DFT results

1. ZrMo2Se4Te2 in #8, two-dimensional structure, 2L: r²SCAN DOS near E_F (about ±0.2 eV) 0.421 states/eV per atom
2. CuCoS2, (11-20) thin film, around 12 Å in thickness, indices relative to the ordered structure's axes, outermost Co exchanged for Zn: LDA DOS near E_F (about ±0.2 eV) 0.500 states/eV per atom
3. Hf3CuC in #63: HSE12 DOS near E_F (about ±0.2 eV) 0.274 states/eV per atom
4. TiCoGe2 in #129, (100)-oriented surface, 5.5-Å-thick slab: r²SCAN DOS near E_F (about ±0.2 eV) 0.735 states/eV per atom
5. LaRu2Ge2 in #139, (100)-oriented surface, 8.5-Å-thick slab: HSE12s DOS near E_F (about ±0.2 eV) 0.678 states/eV per atom
6. Ag4Cu5 in #2: r²SCAN+rVV10 DOS near E_F (about ±0.2 eV) 0.266 states/eV per atom
7. AuHf in #129, (001)-oriented surface, 18.8-Å-thick slab: rMS-RPBEl DOS near E_F (about ±0.2 eV) 0.578 states/eV per atom
8. BaY2S3 in P-3m1, (10-10) surface, 13.8 Å film: GGA-PBEsol DOS near E_F (about ±0.2 eV) 0.475 states/eV per atom
9. Hf2ZrIn3 in Cmmm: GGA-PBEsol DOS near E_F (about ±0.2 eV) 0.651 states/eV per atom, shear modulus (VRH average) 56.56 GPa, E_VRH 144.2 GPa, polycrystalline Poisson's ratio ν (Hill average) 0.275, polycrystalline P-wave velocity 4.174 km s⁻¹, polycrystalline shear wave velocity 2.325 km s⁻¹
10. V11Ru in Immm, (001) surface, 12.5 Å film: r²SCAN DOS near E_F (about ±0.2 eV) 1.258 states/eV per atom
11. 1T-TaTe2 in #164, two-dimensional structure, number of layers: 1: rVV10 DOS near E_F (about ±0.2 eV) 0.742 states/eV per atom
12. WRhPt in I4mm: vdW-DF2 DOS near E_F (about ±0.2 eV) 0.773 states/eV per atom, mean magnitude of the group velocity on the Fermi surface 5.017 10⁵ m/s
13. Ti2WNi in #123, (110)-oriented surface, 4.4-Å-thick slab: r²SCAN+rVV10 (remark: doubtful) DOS near E_F (about ±0.2 eV) 1.186 states/eV per atom
14. MnCo3 in #139, (100)-oriented surface, 8.6-Å-thick slab: r²SCAN DOS near E_F (about ±0.2 eV) 0.725 states/eV per atom, DOS spin polarization near E_F -47.22 %, maximum atom-resolved spin moment 3.874 Bohr magnetons
15. CaLa2Ag6 in P6/mmm, (10-10) surface, 21.4 Å film: r²SCAN DOS near E_F (about ±0.2 eV) 0.669 states/eV per atom
16. Rh2AgZn3 in #123: r²SCAN+SOC DOS near E_F (about ±0.2 eV) 0.242 states/eV per atom
17. Ba6Pt2Au in #162, (10-10)-oriented surface, 6.8-Å-thick slab: HSE06 DOS near E_F (about ±0.2 eV) 0.659 states/eV per atom
18. Ta2MoPd in #123, (110)-oriented surface, 6.9-Å-thick slab: HSE06 (remark: doubtful) DOS near E_F (about ±0.2 eV) 0.505 states/eV per atom
19. Co2PtNi in #139, (100)-oriented surface, 5.4-Å-thick slab: WC DOS near E_F (about ±0.2 eV) 1.660 states/eV per atom, DOS spin polarization near E_F -77.35 %, maximum atom-resolved spin moment 1.998 Bohr magnetons
20. Ir4Co, (0001) thin film, ~11 Å thick ({111} of the parent cubic lattice), outermost Ir replaced by Pt: HSE06 DOS near E_F (about ±0.2 eV) 0.628 states/eV per atom, DOS spin polarization near E_F 41.07 %, maximum atom-resolved spin moment 2.034 Bohr magnetons
21. Rh3Sn4 in R-3m: GGA-PBEsol DOS near E_F (about ±0.2 eV) 0.438 states/eV per atom
22. Co5Si in P4/mmm: rVV10 DOS near E_F (about ±0.2 eV) 1.032 states/eV per atom, DOS spin polarization near E_F -61.86 %, maximum atom-resolved spin moment 1.680 Bohr magnetons
23. PdIn in #12, (100)-oriented surface, 17.7-Å-thick slab: HISS DOS near E_F (about ±0.2 eV) 0.358 states/eV per atom
24. ZnAl3 in #123, (110)-oriented surface, 6.0-Å-thick slab: r²SCAN+D3(BJ)-ATM DOS near E_F (about ±0.2 eV) 0.462 states/eV per atom